crystal & functional & remark & result \\
\hline
Al3Ti(110) surface reaction AlH2(N(CH3)2) → AlH2 + N(CH3)2 (Al termination, all species adsorbed) & harmonic transition-state theory on rev-vdW-DF2 & this method missed its lab check on barriers & log10 of the forward rate constant in s⁻¹ (200 °C) 4.3; log10 of the forward rate constant in s⁻¹ (300 °C) 5.9; log10 of the forward rate constant in s⁻¹ (400 °C) 7.0; log10 of the backward rate constant in s⁻¹ (300 °C, per site at unit coverages) 8.0; log10 of the reaction probability per collision from the gas (300 °C) 0.0 \\
reaction Si(CH3)2(N(C(CH3)(NCH3))(CH3))* → Si(CH3)(N(C(CH3)(NCH3))(CH3))* + CH3* on Ir(111) & harmonic transition-state theory on rev-vdW-DF2 & this method missed its lab check on barriers; only an estimate, as no saddle converged & log10 of the forward rate constant in s⁻¹ (200 °C) 7.9; log10 of the forward rate constant in s⁻¹ (300 °C) 8.7; log10 of the forward rate constant in s⁻¹ (400 °C) 9.3; log10 of the backward rate constant in s⁻¹ (300 °C, per site at unit coverages) 3.4 \\
elementary step AlCl2* + * → AlCl* + Cl* on Rh(111) & harmonic transition-state theory on rev-vdW-DF2 & this method missed its lab check on barriers & log10 of the forward rate constant in s⁻¹ (200 °C) 10.6; log10 of the forward rate constant in s⁻¹ (300 °C) 11.0; log10 of the forward rate constant in s⁻¹ (400 °C) 11.2; log10 of the backward rate constant in s⁻¹ (300 °C, per site at unit coverages) 9.3 \\
H abstraction from adsorbed BH2OC(CF3)(CHC(CF3)(O)), giving BHOC(CF3)(CHC(CF3)(O))* + H*, on Ru(0001) & harmonic transition-state theory on RPBE//rev-vdW-DF2 & DFT didn't follow the whole path & log10 of the forward rate constant in s⁻¹ (200 °C) 11.7; log10 of the forward rate constant in s⁻¹ (300 °C) 11.9; log10 of the forward rate constant in s⁻¹ (400 °C) 12.0; log10 of the backward rate constant in s⁻¹ (300 °C, per site at unit coverages) 8.6; log10 of the reaction probability per collision from the gas (300 °C) -0.1 \\
reaction Mo((CH3)3CN)2(N(CH3)2)2* → Mo((CH3)3CN)(N(CH3)2)2* + (CH3)3CN* on Mo(321) & harmonic transition-state theory on r2SCAN+rVV10//rev-vdW-DF2 & the same calculation in rev-vdW-DF2 missed its lab check on barriers; no saddle was found on the path & log10 of the forward rate constant in s⁻¹ (200 °C) 11.0; log10 of the forward rate constant in s⁻¹ (300 °C) 11.3; log10 of the forward rate constant in s⁻¹ (400 °C) 11.5; log10 of the backward rate constant in s⁻¹ (300 °C, per site at unit coverages) -9.5; log10 of the reaction probability per collision from the gas (300 °C) 0.0 \\
loss of one Cl from adsorbed cyclopentadienyltitanium trichloride to AlI2* producing CpTiCl2* and AlClI2* on Al-terminated γ-TiAl(110) & harmonic transition-state theory on r2SCAN+rVV10//rev-vdW-DF2 & the same calculation in rev-vdW-DF2 missed its lab check on barriers; the energy of spin polarization is rev-vdW-DF2's; the saddle is only one stage's, and another may be higher; DFT didn't follow the whole path; the slab's lower magnetic state isn't used; further bonds break past the saddle & log10 of the forward rate constant in s⁻¹ (200 °C, per site at unit coverages) 9.7; log10 of the forward rate constant in s⁻¹ (300 °C, per site at unit coverages) 10.2; log10 of the forward rate constant in s⁻¹ (400 °C, per site at unit coverages) 10.5; log10 of the backward rate constant in s⁻¹ (300 °C, per site at unit coverages) 2.4 \\
NH3 + O → NH2 + OH reaction with all species adsorbed on Al/Ir-terminated IrAl(110) & harmonic transition-state theory on r2SCAN+rVV10//rev-vdW-DF2 & the same calculation in rev-vdW-DF2 missed its lab check on barriers; the saddle has no imaginary mode on a rigid slab & log10 of the forward rate constant in s⁻¹ (200 °C, per site at unit coverages) 2.5; log10 of the forward rate constant in s⁻¹ (300 °C, per site at unit coverages) 4.1; log10 of the forward rate constant in s⁻¹ (400 °C, per site at unit coverages) 5.3; log10 of the backward rate constant in s⁻¹ (300 °C, per site at unit coverages) 6.3 \\
the reaction Ta(NH2)F5* + H* → Ta(NH2)F4* + HF* on N-terminated ε-TaN(10-11) & harmonic transition-state theory on r2SCAN+rVV10//rev-vdW-DF2 & the same calculation in rev-vdW-DF2 missed its lab check on barriers; a bond is so stretched that an adsorbate may be little more than its pieces; freeing the products takes more than this barrier; the barrier may be far too high, as the path may not begin at the reactant's lowest pose; the path may not begin at the reactant's pose; only an estimate, as no saddle converged; a reactant or product has no intact minimum & log10 of the forward rate constant in s⁻¹ (200 °C, per site at unit coverages) -5.3; log10 of the forward rate constant in s⁻¹ (300 °C, per site at unit coverages) -2.1; log10 of the forward rate constant in s⁻¹ (400 °C, per site at unit coverages) 0.1 \\